Relaxed structures from a DFT study of V on Si's site at the coherent twin boundary on (111) in Si (Fd-3m)

They can include metastable forms and reference structures, such as a clean host or a free molecule. Learned potentials proposed many of the starting structures, and made any amorphous part.

A guest at one site (Si287V, charge +1, net moment 1.7 μB), relaxed in r2SCAN:
288
Lattice="11.5496 -6.6682 0 0 13.3363 0 0 0 37.7546" pbc="T T T"
Si 5.775 -3.333 2.335
Si 9.627 -3.335 2.338
Si 0.003 -0.001 2.341
Si 3.855 -0.001 2.334
Si 7.703 -0.001 2.339
Si 1.929 3.333 2.337
Si 5.784 3.336 2.331
Si 9.628 3.333 2.337
Si 0.003 6.66 2.331
Si 3.853 6.667 2.339
Si 7.702 6.667 2.338
Si 1.929 10 2.334
Si 7.699 -4.445 3.118
Si 1.93 -1.114 3.12
Si 5.777 -1.112 3.124
Si 9.627 -1.113 3.125
Si 0.002 2.223 3.126
Si 3.859 2.224 3.11
Si 7.703 2.222 3.124
Si 1.927 5.554 3.124
Si 5.777 5.555 3.126
Si 9.626 5.555 3.126
Si 0.003 8.881 3.11
Si 3.852 8.889 3.124
Si 7.7 -4.442 5.474
Si 1.934 -1.114 5.474
Si 5.78 -1.112 5.481
Si 9.63 -1.109 5.483
Si 0.008 2.226 5.483
Si 3.867 2.227 5.461
Si 7.705 2.224 5.481
Si 1.929 5.556 5.481
Si 5.778 5.557 5.483
Si 9.628 5.553 5.483
Si 0.008 8.879 5.461
Si 3.856 8.891 5.481
Si 1.944 1.115 6.241
Si 0.008 11.098 6.239
Si 9.626 -5.556 6.253
Si 3.855 -2.224 6.269
Si 7.704 -2.222 6.269
Si 5.78 1.111 6.267
Si 9.63 1.114 6.267
Si 0.003 4.447 6.27
Si 3.852 4.442 6.267
Si 7.702 4.445 6.27
Si 1.93 7.778 6.266
Si 5.778 7.779 6.269
Si 9.541 -5.504 8.603
Si 3.859 -2.222 8.625
Si 7.694 -2.199 8.625
Si 1.994 1.127 8.586
Si 5.791 1.119 8.622
Si 9.632 1.119 8.623
Si 3.852 4.445 8.623
Si 0 4.451 8.625
Si 7.7 4.452 8.625
Si 1.932 7.772 8.622
Si 5.756 7.783 8.625
Si 0.024 11.058 8.584
V 11.527 -6.649 9.428
Si 5.779 -3.332 9.417
Si 9.611 -3.304 9.419
Si 3.877 -0.002 9.419
Si 7.706 0.015 9.418
Si 1.921 3.335 9.419
Si 5.775 3.336 9.416
Si 9.626 3.344 9.418
Si 0.003 6.674 9.416
Si 3.842 6.663 9.418
Si 7.669 6.672 9.42
Si 1.943 9.988 9.417
Si 5.775 -3.329 11.792
Si 9.621 -3.326 11.793
Si 3.852 0.008 11.793
Si 7.701 0.007 11.792
Si 1.926 3.338 11.794
Si 5.775 3.338 11.791
Si 9.627 3.34 11.793
Si 0.001 6.674 11.791
Si 3.849 6.673 11.792
Si 7.695 6.675 11.793
Si 1.923 10.006 11.792
Si 0.004 0.006 11.866
Si 9.612 -5.543 12.596
Si 3.851 -2.217 12.58
Si 7.7 -2.215 12.584
Si 1.939 1.126 12.602
Si 5.777 1.117 12.584
Si 9.627 1.118 12.582
Si 0.001 4.452 12.58
Si 3.852 4.451 12.582
Si 7.7 4.451 12.579
Si 1.926 7.786 12.584
Si 5.774 7.786 12.584
Si 0 11.107 12.601
Si 9.617 -5.549 14.949
Si 3.85 -2.219 14.936
Si 7.698 -2.218 14.938
Si 5.777 1.116 14.939
Si 9.626 1.115 14.937
Si 0 4.449 14.935
Si 3.851 4.449 14.938
Si 7.7 4.449 14.935
Si 1.925 7.782 14.939
Si 5.773 7.784 14.939
Si 1.936 1.12 14.953
Si 0.001 11.106 14.953
Si 7.694 -4.437 15.73
Si 1.927 -1.108 15.724
Si 5.775 -1.106 15.723
Si 9.626 -1.108 15.722
Si 0.002 2.228 15.722
Si 3.859 2.231 15.734
Si 7.703 2.228 15.723
Si 1.927 5.56 15.722
Si 5.777 5.562 15.722
Si 9.626 5.56 15.723
Si 0.002 8.887 15.734
Si 3.85 8.896 15.723
Si 7.696 -4.441 18.085
Si 1.925 -1.11 18.08
Si 5.773 -1.109 18.08
Si 9.624 -1.109 18.079
Si -0.001 2.226 18.079
Si 3.853 2.227 18.087
Si 7.7 2.225 18.079
Si 1.924 5.558 18.079
Si 5.774 5.559 18.079
Si 9.623 5.559 18.079
Si -0.001 8.889 18.087
Si 3.848 8.894 18.08
Si 5.772 -3.33 18.868
Si 9.624 -3.331 18.865
Si 0 0.003 18.863
Si 3.851 0.003 18.866
Si 7.7 0.003 18.864
Si 1.925 3.337 18.866
Si 5.778 3.339 18.869
Si 9.625 3.337 18.866
Si 0 6.667 18.869
Si 3.85 6.671 18.864
Si 7.699 6.671 18.865
Si 1.925 10.005 18.866
Si 11.547 -6.668 21.22
Si 5.771 -3.333 21.223
Si 9.622 -3.334 21.221
Si 3.848 0 21.222
Si 7.698 0 21.22
Si 11.547 -0.002 21.224
Si 1.923 3.334 21.222
Si 5.774 3.335 21.224
Si 9.622 3.334 21.222
Si 3.848 6.668 21.22
Si 7.697 6.668 21.221
Si 1.923 10.002 21.222
Si 9.624 -5.556 22.006
Si 3.848 -2.221 22.008
Si 7.698 -2.222 22.007
Si 11.548 -2.223 22.009
Si 1.924 1.112 22.006
Si 5.774 1.112 22.007
Si 9.623 1.112 22.007
Si 3.849 4.447 22.007
Si 7.7 4.447 22.009
Si 1.924 7.78 22.007
Si 5.773 7.78 22.007
Si -0.001 11.115 22.006
Si 7.696 -2.224 24.362
Si 11.546 -2.225 24.364
Si 1.921 1.11 24.362
Si 5.772 1.11 24.362
Si 9.621 1.11 24.362
Si 3.846 4.444 24.362
Si 7.697 4.444 24.364
Si 11.546 4.444 24.362
Si 1.922 7.778 24.362
Si 5.771 7.778 24.362
Si 9.621 7.778 24.362
Si 3.846 11.112 24.363
Si 11.548 -4.447 25.148
Si 5.773 -1.112 25.148
Si 9.623 -1.112 25.148
Si 3.848 2.222 25.148
Si 7.698 2.222 25.148
Si 11.548 2.222 25.148
Si 1.923 5.556 25.148
Si 5.773 5.556 25.148
Si 9.623 5.556 25.148
Si 3.848 8.89 25.148
Si 7.698 8.89 25.148
Si 1.923 12.224 25.148
Si 11.544 -4.45 27.501
Si 5.77 -1.115 27.501
Si 9.619 -1.115 27.501
Si 3.845 2.219 27.501
Si 7.694 2.219 27.502
Si 11.544 2.219 27.501
Si 1.92 5.553 27.501
Si 5.769 5.553 27.501
Si 9.619 5.553 27.502
Si 3.845 8.887 27.501
Si 7.694 8.887 27.501
Si 1.92 12.221 27.501
Si 9.622 -3.337 28.292
Si 3.847 -0.003 28.292
Si 7.697 -0.002 28.292
Si 11.547 -0.002 28.292
Si 1.922 3.331 28.292
Si 5.772 3.332 28.292
Si 9.622 3.332 28.292
Si 3.847 6.666 28.292
Si 7.697 6.666 28.292
Si 11.547 6.666 28.292
Si 1.922 10 28.292
Si 5.772 10 28.292
Si 9.622 -3.337 30.665
Si 3.847 -0.003 30.665
Si 7.697 -0.003 30.665
Si 11.547 -0.003 30.665
Si 1.922 3.331 30.665
Si 5.772 3.331 30.665
Si 9.622 3.331 30.665
Si 3.847 6.665 30.665
Si 7.697 6.665 30.665
Si 11.547 6.665 30.665
Si 1.922 9.999 30.665
Si 5.772 9.999 30.665
Si 11.545 -4.451 31.455
Si 5.77 -1.116 31.456
Si 9.62 -1.116 31.456
Si 3.845 2.218 31.456
Si 7.695 2.218 31.456
Si 11.545 2.218 31.456
Si 1.92 5.552 31.456
Si 5.77 5.552 31.456
Si 9.62 5.553 31.456
Si 3.845 8.886 31.456
Si 7.695 8.886 31.456
Si 1.92 12.22 31.456
Si 5.775 -1.114 33.809
Si 9.624 -1.114 33.809
Si -0.001 2.219 33.808
Si 3.849 2.22 33.81
Si 7.7 2.22 33.809
Si 1.924 5.554 33.809
Si 5.774 5.554 33.809
Si 9.625 5.555 33.809
Si 0 8.888 33.81
Si 3.849 8.888 33.809
Si 7.699 8.888 33.81
Si 1.924 12.222 33.809
Si 7.698 -2.226 34.595
Si 11.547 -2.228 34.593
Si 1.923 1.107 34.595
Si 5.773 1.108 34.594
Si 9.623 1.108 34.595
Si 3.848 4.442 34.595
Si 7.699 4.442 34.593
Si 11.548 4.442 34.595
Si 1.923 7.775 34.594
Si 5.773 7.776 34.595
Si 9.623 7.776 34.596
Si 3.848 11.11 34.593
Si 5.777 1.11 36.95
Si 0.001 4.441 36.947
Si 7.703 4.445 36.948
Si 1.926 7.776 36.95
Si 3.851 11.112 36.948
Si 7.701 -2.224 36.951
Si 1.926 1.109 36.951
Si 9.626 1.109 36.95
Si 3.851 4.443 36.95
Si 5.776 7.777 36.951
Si 9.626 7.777 36.952
Si 0.001 11.112 36.951
Si 9.625 -3.337 37.737
Si 3.851 -0.003 37.734
Si 7.7 -0.003 37.737
Si 1.925 3.331 37.735
Si 5.778 3.333 37.732
Si 9.625 3.331 37.736
Si 0 6.662 37.731
Si 3.85 6.665 37.737
Si 7.699 6.666 37.737
Si 1.926 9.999 37.734
Si 5.774 10 37.734
Si 0 13.334 37.739

A guest at one site (Si287V, charge +1, net moment 1.7 μB), relaxed in r2SCAN:
288
Lattice="11.5496 -6.6682 0 0 13.3363 0 0 0 37.7546" pbc="T T T"
Si 5.783 -3.337 2.339
Si 9.633 -3.337 2.342
Si 0.009 -0.003 2.344
Si 3.859 -0.003 2.339
Si 7.708 -0.003 2.339
Si 1.934 3.33 2.345
Si 5.789 3.334 2.331
Si 9.635 3.333 2.338
Si 0.008 6.665 2.34
Si 3.858 6.663 2.339
Si 7.708 6.666 2.34
Si 1.934 9.992 2.33
Si 7.707 -4.448 3.125
Si 5.783 -1.115 3.125
Si 9.632 -1.114 3.125
Si 0.008 2.219 3.134
Si 3.867 2.223 3.115
Si 7.71 2.221 3.121
Si 1.932 5.554 3.127
Si 5.783 5.553 3.123
Si 9.632 5.554 3.127
Si 0.008 8.887 3.123
Si 3.857 8.885 3.121
Si 1.934 12.211 3.113
Si 7.709 -4.448 5.481
Si 5.786 -1.114 5.482
Si 9.635 -1.114 5.482
Si 0.011 2.22 5.497
Si 3.871 2.224 5.469
Si 7.713 2.223 5.477
Si 1.933 5.557 5.485
Si 5.783 5.554 5.48
Si 9.632 5.556 5.484
Si 0.009 8.891 5.48
Si 3.859 8.886 5.477
Si 1.937 12.211 5.467
Si 1.955 1.096 6.234
Si 9.63 -5.56 6.272
Si 7.709 -2.226 6.267
Si 5.79 1.111 6.26
Si 9.634 1.11 6.264
Si 0.009 4.446 6.273
Si 3.857 4.443 6.264
Si 7.706 4.443 6.268
Si 1.932 7.78 6.268
Si 5.783 7.776 6.264
Si 0.008 11.113 6.263
Si 3.861 11.105 6.261
Si 7.705 -2.22 8.622
Si 11.536 -2.194 8.627
Si 5.817 1.119 8.614
Si 9.634 1.121 8.617
Si 3.867 4.455 8.619
Si 7.705 4.451 8.623
Si 1.929 7.782 8.624
Si 5.774 7.777 8.617
Si 9.594 7.788 8.625
Si 0.005 11.102 8.618
Si 3.87 11.086 8.614
V 1.921 1.113 8.688
Si 9.624 -3.328 9.42
Si 3.945 -0.047 9.412
Si 7.724 0.001 9.411
Si 11.545 0.021 9.417
Si 5.781 3.336 9.417
Si 9.622 3.334 9.414
Si 3.852 6.676 9.414
Si 7.681 6.668 9.417
Si 1.931 10.003 9.418
Si 5.789 9.987 9.412
Si 1.918 3.431 9.452
Si 11.456 6.63 9.454
Si 5.772 -3.329 11.785
Si 9.621 -3.328 11.794
Si 3.845 0.006 11.783
Si 7.697 0.006 11.785
Si 11.543 0.01 11.79
Si 5.772 3.341 11.791
Si 9.621 3.34 11.788
Si 1.917 3.362 11.809
Si 3.846 6.674 11.788
Si 7.691 6.674 11.79
Si 11.524 6.666 11.809
Si 1.922 10.007 11.791
Si 9.611 -5.547 12.592
Si 3.848 -2.215 12.577
Si 7.697 -2.215 12.58
Si 11.54 -2.208 12.593
Si 1.915 1.123 12.57
Si 5.773 1.119 12.576
Si 9.62 1.12 12.581
Si 11.547 4.445 12.59
Si 3.854 4.456 12.59
Si 7.698 4.453 12.581
Si 1.923 7.786 12.581
Si 5.77 7.788 12.582
Si 9.615 -5.55 14.943
Si 3.845 -2.217 14.933
Si 7.693 -2.217 14.935
Si 11.541 -2.215 14.944
Si 1.919 1.116 14.929
Si 5.768 1.115 14.933
Si 9.619 1.117 14.936
Si 11.545 4.446 14.942
Si 3.848 4.452 14.942
Si 7.695 4.45 14.936
Si 1.92 7.783 14.936
Si 5.769 7.785 14.936
Si 7.692 -4.438 15.726
Si 11.546 -4.44 15.721
Si 1.921 -1.105 15.72
Si 5.77 -1.105 15.721
Si 9.617 -1.104 15.726
Si 3.845 2.227 15.72
Si 7.695 2.228 15.72
Si 11.546 2.225 15.725
Si 1.922 5.562 15.724
Si 5.774 5.564 15.725
Si 9.621 5.562 15.723
Si 3.846 8.897 15.721
Si 7.693 -4.441 18.081
Si 11.544 -4.442 18.077
Si 1.92 -1.108 18.077
Si 5.769 -1.108 18.078
Si 9.618 -1.107 18.081
Si 3.845 2.225 18.077
Si 7.694 2.226 18.077
Si 11.544 2.224 18.08
Si 1.92 5.56 18.079
Si 5.771 5.561 18.08
Si 9.619 5.56 18.079
Si 3.844 8.895 18.077
Si 11.546 -6.665 18.863
Si 5.769 -3.329 18.865
Si 9.62 -3.33 18.864
Si 3.845 0.004 18.864
Si 7.694 0.004 18.865
Si 11.545 0.002 18.865
Si 1.921 3.337 18.863
Si 5.77 3.338 18.863
Si 9.62 3.337 18.863
Si 3.846 6.672 18.864
Si 7.696 6.672 18.865
Si 1.921 10.006 18.864
Si 9.619 -3.333 21.22
Si 3.844 0.001 21.22
Si 7.693 0.001 21.221
Si 11.544 0.001 21.221
Si 1.92 3.335 21.219
Si 5.769 3.335 21.22
Si 9.619 3.335 21.22
Si 3.845 6.67 21.22
Si 7.695 6.67 21.221
Si 11.544 6.669 21.219
Si 1.92 10.003 21.22
Si 5.769 10.004 21.221
Si 9.621 -5.555 22.006
Si 3.845 -2.221 22.006
Si 7.695 -2.221 22.006
Si 11.546 -2.222 22.006
Si 1.921 1.113 22.005
Si 5.77 1.113 22.006
Si 9.62 1.113 22.006
Si 3.846 4.447 22.005
Si 7.695 4.447 22.005
Si 11.545 4.447 22.005
Si 1.921 7.781 22.006
Si 5.771 7.781 22.006
Si 7.694 -2.224 24.361
Si 11.544 -2.224 24.362
Si 1.92 1.111 24.361
Si 5.769 1.111 24.362
Si 9.619 1.11 24.362
Si 3.845 4.445 24.361
Si 7.694 4.445 24.361
Si 11.544 4.445 24.361
Si 1.92 7.779 24.362
Si 5.77 7.779 24.362
Si 9.62 7.779 24.362
Si 3.844 11.113 24.362
Si 11.546 -4.446 25.147
Si 5.771 -1.111 25.147
Si 9.621 -1.112 25.147
Si 3.846 2.223 25.147
Si 7.696 2.223 25.147
Si 11.546 2.223 25.147
Si 1.921 5.557 25.147
Si 5.771 5.557 25.147
Si 9.621 5.557 25.147
Si 3.846 8.891 25.147
Si 7.696 8.891 25.147
Si 1.921 12.225 25.147
Si 11.544 -4.449 27.501
Si 5.769 -1.115 27.501
Si 9.619 -1.115 27.501
Si 3.844 2.22 27.501
Si 7.694 2.22 27.501
Si 11.544 2.22 27.501
Si 1.919 5.554 27.501
Si 5.769 5.554 27.501
Si 9.619 5.554 27.501
Si 3.844 8.888 27.501
Si 7.694 8.888 27.501
Si 1.919 12.222 27.501
Si 9.622 -3.336 28.292
Si 3.847 -0.002 28.292
Si 7.697 -0.002 28.292
Si 11.546 -0.002 28.292
Si 1.922 3.332 28.292
Si 5.772 3.332 28.292
Si 9.622 3.332 28.292
Si 3.847 6.666 28.292
Si 7.697 6.666 28.292
Si 11.547 6.666 28.292
Si 1.922 10 28.292
Si 5.772 10 28.292
Si 9.624 -3.337 30.666
Si 3.849 -0.003 30.665
Si 7.699 -0.003 30.665
Si 1.924 3.331 30.665
Si 5.774 3.331 30.666
Si 9.624 3.331 30.665
Si -0.001 6.665 30.665
Si 3.849 6.665 30.665
Si 7.698 6.665 30.665
Si 1.924 10 30.666
Si 5.774 9.999 30.665
Si -0.001 13.334 30.665
Si 11.546 -4.45 31.457
Si 5.772 -1.116 31.456
Si 9.622 -1.116 31.457
Si 3.847 2.218 31.457
Si 7.697 2.218 31.456
Si 11.546 2.219 31.456
Si 1.922 5.552 31.456
Si 5.771 5.552 31.456
Si 9.622 5.553 31.455
Si 3.847 8.886 31.456
Si 7.697 8.886 31.457
Si 1.922 12.221 31.457
Si 1.928 -1.114 33.81
Si 5.778 -1.114 33.81
Si 9.627 -1.114 33.811
Si 0.003 2.22 33.811
Si 3.852 2.219 33.81
Si 7.702 2.22 33.81
Si 1.927 5.553 33.809
Si 5.777 5.554 33.81
Si 9.628 5.555 33.809
Si 0.002 8.888 33.81
Si 3.852 8.888 33.81
Si 7.702 8.888 33.811
Si 7.701 -2.227 34.597
Si 1.926 1.108 34.597
Si 5.776 1.107 34.595
Si 9.626 1.108 34.596
Si 0.001 4.441 34.597
Si 3.85 4.441 34.596
Si 7.702 4.442 34.594
Si 1.926 7.774 34.593
Si 5.776 7.775 34.596
Si 9.626 7.776 34.597
Si 0.001 11.111 34.596
Si 3.851 11.11 34.595
Si 7.707 4.444 36.948
Si 1.93 7.774 36.948
Si 9.63 -5.56 36.953
Si 3.856 -2.226 36.951
Si 7.706 -2.226 36.953
Si 1.93 1.109 36.954
Si 5.781 1.108 36.951
Si 9.63 1.109 36.952
Si 0.006 4.442 36.953
Si 3.854 4.441 36.952
Si 5.78 7.776 36.952
Si 0.006 11.112 36.952
Si 5.779 -3.338 37.737
Si 9.63 -3.338 37.739
Si 0.005 -0.003 37.741
Si 3.855 -0.004 37.738
Si 7.704 -0.004 37.738
Si 1.929 3.33 37.742
Si 5.782 3.332 37.731
Si 9.63 3.332 37.737
Si 0.004 6.664 37.738
Si 3.854 6.663 37.737
Si 7.705 6.665 37.738
Si 1.93 9.995 37.731

A guest at one site (Si287V, charge +1, net moment 1.7 μB), relaxed in r2SCAN:
288
Lattice="11.5496 -6.6682 0 0 13.3363 0 0 0 37.7546" pbc="T T T"
Si 11.548 -6.659 2.342
Si 5.777 -3.328 2.342
Si 9.616 -3.318 2.319
Si 3.854 0.009 2.342
Si 7.699 0.008 2.339
Si 1.926 3.346 2.333
Si 9.625 3.34 2.342
Si 5.786 3.35 2.319
Si 0.002 6.677 2.339
Si 3.851 6.677 2.34
Si 7.703 6.676 2.339
Si 1.926 10.009 2.338
Si 7.704 -4.438 3.126
Si 11.538 -4.427 3.098
Si 1.926 -1.101 3.123
Si 5.776 -1.106 3.128
Si 9.624 -1.102 3.124
Si 3.863 2.241 3.098
Si 7.697 2.23 3.126
Si 1.926 5.565 3.125
Si 5.777 5.566 3.124
Si 9.625 5.562 3.128
Si 0 8.899 3.129
Si 3.851 8.898 3.129
Si 11.495 -4.39 5.444
Si 3.911 2.279 5.445
Si 7.705 -4.439 5.484
Si 5.777 -1.112 5.484
Si 9.617 -1.094 5.481
Si 7.701 2.229 5.484
Si 11.544 2.21 5.487
Si 1.928 5.566 5.482
Si 5.789 5.574 5.481
Si 9.629 5.556 5.485
Si 3.863 8.879 5.487
Si 1.927 12.144 5.48
Si 7.704 -2.219 6.271
Si 11.541 -2.193 6.267
V 1.928 1.118 6.26
Si 5.78 1.108 6.275
Si 9.617 1.114 6.272
Si 7.7 4.449 6.271
Si 11.537 4.423 6.278
Si 3.864 4.476 6.267
Si 1.928 7.783 6.272
Si 5.788 7.783 6.272
Si 9.625 7.776 6.275
Si 3.867 11.091 6.278
Si 9.633 -5.558 8.63
Si 7.703 -2.224 8.626
Si 5.777 1.11 8.63
Si 9.628 1.107 8.627
Si 0.002 4.443 8.622
Si 3.857 4.443 8.622
Si 7.706 4.444 8.626
Si 1.93 7.776 8.627
Si 5.782 7.776 8.627
Si 0.002 11.106 8.633
Si 3.857 11.105 8.632
Si 1.93 1.085 8.696
Si 9.627 -3.336 9.416
Si 3.867 -0.016 9.44
Si 7.702 -0.002 9.417
Si 1.929 3.334 9.41
Si 5.779 3.332 9.416
Si 9.627 3.327 9.419
Si 0.003 6.663 9.416
Si 3.854 6.664 9.416
Si 7.705 6.666 9.416
Si 11.541 6.653 9.44
Si 1.928 9.997 9.42
Si 5.78 9.995 9.42
Si 9.628 -3.339 11.792
Si 3.862 -0.012 11.81
Si 7.703 -0.005 11.792
Si 1.928 3.331 11.791
Si 5.778 3.329 11.792
Si 9.626 3.327 11.794
Si 0.003 6.664 11.791
Si 3.853 6.664 11.791
Si 7.703 6.663 11.792
Si 11.545 6.656 11.811
Si 1.928 9.998 11.795
Si 5.78 9.995 11.794
Si 7.706 -2.227 12.583
Si 1.93 1.105 12.58
Si 5.784 1.109 12.589
Si 9.63 1.106 12.583
Si 0.005 4.443 12.581
Si 3.855 4.443 12.581
Si 7.704 4.442 12.583
Si 1.93 7.776 12.582
Si 5.78 7.775 12.583
Si 9.625 7.777 12.589
Si 0.003 11.104 12.59
Si 3.857 11.103 12.59
Si 7.701 -2.227 14.937
Si 1.926 1.107 14.935
Si 5.778 1.108 14.941
Si 9.626 1.106 14.938
Si 0.002 4.44 14.936
Si 3.851 4.44 14.936
Si 7.701 4.441 14.937
Si 1.926 7.774 14.937
Si 5.776 7.774 14.938
Si 9.624 7.776 14.941
Si 0.001 11.106 14.942
Si 3.852 11.106 14.942
Si 5.778 -1.115 15.723
Si 9.628 -1.116 15.723
Si 0.003 2.219 15.722
Si 3.853 2.219 15.722
Si 7.705 2.22 15.725
Si 1.928 5.553 15.722
Si 5.778 5.553 15.723
Si 9.627 5.553 15.723
Si 0.003 8.885 15.725
Si 3.853 8.884 15.725
Si 7.701 8.888 15.725
Si 1.928 12.221 15.722
Si 5.775 -1.116 18.079
Si 9.625 -1.116 18.079
Si 0 2.219 18.078
Si 3.85 2.219 18.078
Si 7.701 2.219 18.08
Si 1.925 5.552 18.078
Si 5.775 5.552 18.079
Si 9.624 5.553 18.079
Si 0 8.885 18.081
Si 3.85 8.885 18.08
Si 7.699 8.887 18.08
Si 1.925 12.221 18.078
Si 9.626 -3.337 18.864
Si 3.851 -0.003 18.864
Si 7.701 -0.003 18.864
Si 1.926 3.331 18.864
Si 5.776 3.331 18.864
Si 9.626 3.331 18.865
Si 0.001 6.664 18.865
Si 3.851 6.664 18.865
Si 7.7 6.665 18.864
Si 1.926 9.999 18.864
Si 5.775 9.999 18.865
Si 0.001 13.333 18.864
Si 9.623 -3.338 21.22
Si 3.848 -0.003 21.22
Si 7.698 -0.004 21.22
Si 11.548 -0.004 21.221
Si 1.923 3.33 21.22
Si 5.773 3.33 21.22
Si 9.623 3.331 21.221
Si 3.848 6.664 21.221
Si 7.698 6.665 21.22
Si 11.548 6.665 21.22
Si 1.923 9.999 21.22
Si 5.773 9.999 21.221
Si 7.699 -2.225 22.006
Si 1.924 1.109 22.005
Si 5.774 1.109 22.005
Si 9.624 1.109 22.006
Si 0 4.443 22.006
Si 3.849 4.443 22.006
Si 7.699 4.443 22.006
Si 1.924 7.777 22.006
Si 5.774 7.777 22.006
Si 9.624 7.777 22.005
Si 0 11.111 22.006
Si 3.849 11.111 22.006
Si 7.696 -2.225 24.361
Si 11.546 -2.226 24.361
Si 1.921 1.109 24.361
Si 5.771 1.109 24.361
Si 9.621 1.108 24.361
Si 3.846 4.443 24.361
Si 7.696 4.443 24.361
Si 11.546 4.443 24.361
Si 1.922 7.777 24.361
Si 5.771 7.777 24.361
Si 9.621 7.777 24.361
Si 3.846 11.111 24.361
Si 11.548 -4.447 25.147
Si 5.773 -1.113 25.147
Si 9.623 -1.113 25.147
Si 3.848 2.221 25.147
Si 7.698 2.221 25.147
Si 11.548 2.221 25.147
Si 1.923 5.555 25.147
Si 5.773 5.555 25.147
Si 9.623 5.555 25.147
Si 3.848 8.889 25.147
Si 7.698 8.889 25.147
Si 1.923 12.223 25.147
Si 11.544 -4.448 27.5
Si 5.769 -1.114 27.5
Si 9.619 -1.114 27.5
Si 3.844 2.22 27.5
Si 7.694 2.22 27.5
Si 11.544 2.22 27.5
Si 1.919 5.555 27.5
Si 5.769 5.554 27.5
Si 9.619 5.554 27.5
Si 3.844 8.889 27.5
Si 7.694 8.889 27.5
Si 1.919 12.222 27.5
Si 9.622 -3.335 28.291
Si 3.846 -0.001 28.291
Si 7.696 -0.001 28.291
Si 11.546 -0.001 28.291
Si 1.922 3.333 28.291
Si 5.772 3.333 28.291
Si 9.622 3.333 28.291
Si 3.847 6.668 28.291
Si 7.697 6.668 28.291
Si 11.547 6.668 28.291
Si 1.922 10.002 28.291
Si 5.772 10.001 28.291
Si 11.547 -6.667 30.664
Si 5.771 -3.333 30.664
Si 9.621 -3.333 30.665
Si 3.845 0.001 30.664
Si 7.696 0.001 30.664
Si 11.546 0.001 30.664
Si 1.922 3.335 30.664
Si 5.771 3.335 30.665
Si 9.621 3.335 30.664
Si 3.847 6.669 30.664
Si 7.697 6.669 30.664
Si 1.922 10.003 30.665
Si 11.544 -4.446 31.456
Si 5.768 -1.111 31.453
Si 9.619 -1.111 31.455
Si 3.844 2.222 31.456
Si 7.694 2.222 31.455
Si 11.544 2.222 31.456
Si 1.919 5.557 31.454
Si 5.77 5.557 31.455
Si 9.62 5.557 31.453
Si 3.844 8.891 31.456
Si 7.694 8.89 31.455
Si 1.919 12.225 31.456
Si 7.698 -4.442 33.809
Si 11.548 -4.442 33.81
Si 1.923 -1.108 33.81
Si 5.771 -1.107 33.806
Si 9.622 -1.107 33.808
Si 3.847 2.226 33.81
Si 7.698 2.226 33.809
Si 11.548 2.226 33.809
Si 1.923 5.56 33.807
Si 5.774 5.561 33.808
Si 9.625 5.561 33.806
Si 3.848 8.894 33.809
Si 9.622 -5.554 34.594
Si 3.847 -2.22 34.596
Si 7.693 -2.218 34.59
Si 11.546 -2.219 34.593
Si 1.922 1.114 34.598
Si 5.771 1.114 34.594
Si 9.621 1.114 34.596
Si 3.847 4.449 34.593
Si 7.7 4.45 34.59
Si 11.547 4.448 34.596
Si 1.922 7.782 34.594
Si 5.772 7.782 34.596
Si 9.625 -5.551 36.95
Si 7.693 -2.214 36.944
Si 5.774 1.117 36.95
Si -0.001 4.453 36.948
Si 3.85 4.452 36.948
Si 7.705 4.454 36.944
Si 3.849 -2.218 36.952
Si 1.924 1.116 36.954
Si 9.624 1.117 36.952
Si 1.925 7.784 36.95
Si 5.775 7.785 36.952
Si 0 11.119 36.952
Si 11.548 -6.664 37.74
Si 5.773 -3.329 37.738
Si 9.617 -3.324 37.722
Si 3.849 0.004 37.74
Si 7.697 0.006 37.737
Si 11.548 0.005 37.737
Si 1.924 3.342 37.733
Si 5.78 3.344 37.723
Si 9.624 3.339 37.739
Si 3.849 6.673 37.737
Si 7.7 6.674 37.737
Si 1.924 10.006 37.736
